Calculated properties

Q: What does r²SCAN+rVV10 give for a film of Au(111) on ZnRh2O4(111) (remark: this method failed a lab check: work of separation)?
A: The ideal work of separation is 1.82 J/m^2.

Q: What does r²SCAN+rVV10 give for Fm-3m Pt(111) on Pmn21 Ag3PS4(010) (remark: this method failed a lab check: work of separation)?
A: The ideal work of separation is 1.67 J/m^2.

Q: What does r²SCAN+rVV10 with HSE06 band edges give for CdZnTe2(100) [zincblende (110)] covered by rhombohedral InSe(0001)?
A: The valence band offset of InSe with respect to CdZnTe2 is -0.361 eV and the conduction band offset of InSe with respect to CdZnTe2 is -0.766 eV.

Q: What does r²SCAN+rVV10 give for C2/m Nb6C5(021) on Fm-3m Cu(100), fit 4?
A: The ideal work of separation is 2.97 J/m^2, the smallest cross-interface atomic separation is 1.94 Å and the ΔΦ (Nb6C5 relative to Cu) is -1.18 eV.

Experiment gives the interface of Si with Si0.75Ge0.25 a conduction band offset of 20 meV, or 0.02 eV (Si0.75Ge0.25's edge is the higher, film, SiGe compressively strained on unstrained Si, type II, heavily doped, uncertainty at least 60 meV, X-ray photoelectron spectroscopy) and a valence band offset of 180 meV (Si0.75Ge0.25's edge is the higher, film, strained, on unstrained Si (y = 0), error 60 meV, in situ x-ray photoemission).
Task: estimate the HSE06 + SOC result for Si/Si0.75Ge0.25 on Ge(110).
Answer: conduction band offset of Si0.75Ge0.25 with respect to Si 0.139 eV, valence band offset of Si with respect to Si0.75Ge0.25 -0.142 eV, computed band gap of Si 0.845 eV and computed band gap of Si0.75Ge0.25 0.843 eV

Task: estimate the r²SCAN+rVV10 result for a film of LiZn(100) on MoGe2(001).
Answer: ideal work of separation 2.57 J/m^2, smallest cross-interface atomic separation 2.43 Å and ΔΦ (LiZn relative to MoGe2) -0.921 eV

Q: What does r²SCAN+rVV10 give for a film of CoAl(111) on PrH2(111)?
A: The ideal work of separation is 3.55 J/m^2, the smallest cross-interface atomic separation is 1.56 Å and the ΔΦ (CoAl relative to PrH2) is 1.61 eV.

Q: What does r²SCAN+rVV10 give for a film of Bi2GeTe4(0001) on monoclinic BiVO4(010)?
A: The ideal work of separation is 0.314 J/m^2, the smallest cross-interface atomic separation is 3.13 Å and the interface dipole is -0.352 eV.